Formula  Symmetry  Case  Method  Remark  Result
monoclinic HfO2  P21/c  C on O's site next to interstitial H, on the O site with 4 Hf neighbours at a mean 2.20 Å, net spin 1 μB at charge -2 and 0 μB at charge -3  r2SCAN  one charge is never the lowest (negative U); the pair isn't bound at some charges; such values missed their lab check  energy released on relaxing charge state -2 from the equilibrium geometry of charge state -3 to its own 0.90 eV; Huang–Rhys factor in charge state -2, starting from the geometry of charge state -3 24; effective phonon energy ħΩ in charge state -2, along the -2/-3 configuration coordinate 30 meV; energy released on relaxing charge state -3 from the equilibrium geometry of charge state -2 to its own 0.93 eV; Huang–Rhys factor in charge state -3, starting from the geometry of charge state -2 24; effective phonon energy ħΩ in charge state -3, along the -2/-3 configuration coordinate 31 meV
cubic indium oxide  -  copper-on-indium substitution, on the In site with 6 O neighbours at a mean 2.19 Å, net spin 2 μB at charge 0 and 1 μB at charge -1, in a metastable form at charge 0  HSE06  such values missed their lab check  energy released on relaxing charge state 0 from the equilibrium geometry of charge state -1 to its own 0.86 eV; Huang–Rhys factor in charge state 0, starting from the geometry of charge state -1 21; effective phonon energy ħΩ in charge state 0, along the 0/-1 configuration coordinate 35 meV; energy released on relaxing charge state -1 from the equilibrium geometry of charge state 0 to its own 0.98 eV; Huang–Rhys factor in charge state -1, starting from the geometry of charge state 0 28; effective phonon energy ħΩ in charge state -1, along the 0/-1 configuration coordinate 31 meV
c-silicon  -  interstitial hydrogen atom next to a substitutional sulfur dopant, net spin 0 μB at charge +1 and 1 μB at charge 0  DD-r²SCAN  depends on the cell's size; such values missed their lab check  energy released on relaxing charge state +1 from the equilibrium geometry of charge state 0 to its own 0.04 eV; Huang–Rhys factor in charge state +1, starting from the geometry of charge state 0 1.2; effective phonon energy ħΩ in charge state +1, along the +1/0 configuration coordinate 29 meV; energy released on relaxing charge state 0 from the equilibrium geometry of charge state +1 to its own 0.03 eV; Huang–Rhys factor in charge state 0, starting from the geometry of charge state +1 1.1; effective phonon energy ħΩ in charge state 0, along the +1/0 configuration coordinate 27 meV
hexagonal lanthanum oxide  -  lanthanum vacancy, net spin 1 μB at charge 0 and 0 μB at charge -1, in a metastable form at charge 0  r2SCAN  the same atoms are lower as another defect; from an extrapolated curve; such values missed their lab check  energy released on relaxing charge state 0 from the equilibrium geometry of charge state -1 to its own 0.37 eV; Huang–Rhys factor in charge state 0, starting from the geometry of charge state -1 9.2